Calculated properties

tetragonal NbV2B3 (space group I4/mmm) | PBEsol (remark: doubtful: it includes the strain energy of another functional's geometry) | formation energy referenced to the Fm-3m phases of VB and NbB: 70.10 meV per atom